formula, space group, method, remark, E_form [eV per atom]
As1 Bi1 Lu4 P1 Sb1, P2/m, r2SCAN+SOC, doubtful: it includes the strain energy of another functional's geometry, -1.4
Mo5 Nb2 Ta1, I4/mmm, r2SCAN, -, -0.1
ordered Ba₀.₅Ca₀.₅WO₄, I4̄, r2SCAN, -, -2.8
Ca1 Ga1 Ti1, P4/nmm, HSE06, -, -0.3
Ir1 Ta2 W2, I4/mmm, optB88-vdW, -, -0.2
Cu1 Nb1 Ni6, Cmmm, r2SCAN, -, 0.0
B3N2Sb, P-4m2, PET-MAD-S 1.6 (machine-learned potential), -, -0.1
RbCsS, P4/nmm, r2SCAN, -, -1.1
Pb1 Si1 Sn1 Sr2, Pm, PET-MAD-S 1.6 (machine-learned potential), -, -0.5
Ir1 N2 Pb2 Rh1, Pmmm, LDA, -, 0.3
Ir2 Ta1 V5, P4̄m2, r2SCAN, -, -0.5
Sc5N4, R-3m, r2SCAN+D3(BJ)-ATM, -, -2.0
Cu2ScAlS4, I-42m, HSE06, -, -1.2
Se2 Tl1 Y1, P6₃/mmc, r2SCAN, -, -1.6
ordered Zr₀.₅Ti₁.₅N₂O, Amm2, PBEsol, doubtful: it relaxed to a cell whose proportions differ from the given one's by over 8%, -2.0
Bi2 Ge1 Se1 Te3, R3m, rVV10, -, -0.2
La2 Mg1 O4, Imma, r2SCAN+D3(BJ)-ATM, -, -3.3
Hf1 La1 N1 O2, I2₁2₁2₁, vdW-DF-cx, -, -3.1
Al2 Mo3 V6 Zn1, Immm, r2SCAN+SOC, -, -0.1
YZrFeAl3, R3m, PET-OMat-S (machine-learned potential), -, -0.4
Re1 S2 Se4 Sn2, P3m1, r2SCAN+rVV10, -, -0.3
Ir1 Mg1 Pt1 Sc1, F4̄3m, r2SCAN, -, -1.0
YScO3, R3c, LDA, doubtful: it includes the strain energy of another functional's geometry, -3.9
Co2 Ga3 Ru1, P4/mmm, PET-OMat-S (machine-learned potential), -, -0.3